Simulation summary

[optB86b-vdW] (100) NbFeNi2 surface (I4/mmm, tetragonal), film thickness 9.0 Å (remark: doubtful: it includes the strain energy of another functional's geometry): surface energy σ = 2.74 J m-2
[vdW-DF3-opt2] α-V2O5 (Pmmn), (100) surface, 8.8 Å film (remark: doubtful: it includes the strain energy of another functional's geometry): surface energy σ = 0.79 J m-2
[HSE12] CaLaPTe (R3m), (11-20) surface, 6.5 Å film (remark: doubtful: it includes the strain energy of another functional's geometry): surface energy σ = 0.99 J m-2
[DFT (PBEsol)] Mg2NbPd3 (P4/mmm), (110) surface, 6.2 Å film: surface energy σ = 1.64 J m-2
[PBEsol+D3(BJ)] (11-20) Ga3AlP3Sb surface (R3m, rhombohedral), film thickness 7.9 Å (remark: doubtful: it includes the strain energy of another functional's geometry): surface energy σ = 0.96 J m-2
[MACE-MPA-0 (machine-learned potential)] (10-11) SrRu2O6 surface (P6_3/mcm, hexagonal), film thickness 4.1 Å (remark: doubtful): surface energy σ = 0.65 J m-2
[DFT (r2SCAN)] (110) YWC2 surface (Pnma, orthorhombic), film thickness 4.3 Å: surface energy σ = 2.18 J m-2
[MACE-MPA-0 (machine-learned potential)] (100) Zr3CoGe2 surface (Pnma, orthorhombic), film thickness 10.6 Å: surface energy σ = 1.69 J m-2
[r2SCAN+SOC] Cs2KIrF6 (Fm-3m), (110) surface, 12.8 Å film: surface energy σ = 0.40 J m-2
[DFT (PBEsol)] (100) stannite Ag2CdGeSe4 surface (I-42m, tetragonal), film thickness 11.7 Å: surface energy σ = 0.50 J m-2
[DFT (PBEsol)] (010) MgRhSi2 surface (Cmcm, orthorhombic), film thickness 17.9 Å: surface energy σ = 1.28 J m-2
[vdW-DF2] (11-20) RbPtO6I surface (P312, trigonal), film thickness 10.4 Å (remark: doubtful: it includes the strain energy of another functional's geometry): surface energy σ = 0.58 J m-2